First-principles data

- silicon-I, Zn–N defect pair (ZnSi–NSi), charge 0, spin 1/2, about Cs symmetry, nucleus: Si with 4 Si at 2.36 to 2.38 Å, 2.36 Å from the atom with the most spin, mean of 2 alike: HSE06 hybrid DFT (remark: the isotropic part lacks core polarization) ²⁹Si A-tensor principal component of least magnitude -6.25 MHz, ²⁹Si principal hyperfine coupling constant (intermediate in magnitude) -7.42 MHz, ²⁹Si principal hyperfine coupling constant of largest magnitude -25.2 MHz
- 4H-silicon carbide, Si-site Fe (FeSi), 4H polytype, charge -2, spin 2, on the hexagonal site of Si, about Cs symmetry, nucleus: Si with 4 C at 1.82 to 1.91 Å, 3.07 Å from the atom with the most spin, mean of 2 alike, the lower in isotropic coupling's size of 2 such: HSE06 hybrid DFT (remark: sensitive to the k-mesh; the isotropic part lacks core polarization) ²⁹Si A-tensor principal component of least magnitude -2.03 MHz, ²⁹Si principal hyperfine coupling constant (intermediate in magnitude) -2.34 MHz, ²⁹Si principal hyperfine coupling constant of largest magnitude -3.59 MHz
- quartz (silica) (No. 154), O–O defect pair (O<sub>i</sub>–O<sub>i</sub>), charge +1, spin 1/2, about C2 symmetry, nucleus: Si with 4 O at 1.59 to 1.64 Å, 2.82 Å from the atom with the most spin, mean of 2 alike: HSE06 hybrid DFT (remark: the isotropic part lacks core polarization) ²⁹Si A-tensor principal component of least magnitude -0.62 MHz, ²⁹Si principal hyperfine coupling constant (intermediate in magnitude) -0.69 MHz, ²⁹Si principal hyperfine coupling constant of largest magnitude -2.54 MHz
- β-silicon nitride (No. 176), Si-site Al (AlSi), charge 0, spin 1/2, about Cs symmetry, nucleus: Si with 4 N at 1.72 to 1.77 Å, 1.77 Å from the atom with the most spin, mean of 2 alike: HSE06 hybrid DFT (remark: the isotropic part lacks core polarization) ²⁹Si A-tensor principal component of least magnitude 24.7 MHz, ²⁹Si principal hyperfine coupling constant (intermediate in magnitude) 24.8 MHz, ²⁹Si principal hyperfine coupling constant of largest magnitude 25.4 MHz
- disilicon dinitride oxide (No. 36), Si-site Sb (SbSi), charge 0, spin 1/2, about C1 symmetry, nucleus: Si with 1 O at 1.60 Å and 3 N at 1.69 to 1.75 Å, 3.07 Å from the atom with the most spin: HSE06 hybrid DFT (remark: the isotropic part lacks core polarization) ²⁹Si A-tensor principal component of least magnitude 4.27 MHz, ²⁹Si principal hyperfine coupling constant (intermediate in magnitude) 7.91 MHz, ²⁹Si principal hyperfine coupling constant of largest magnitude 8.78 MHz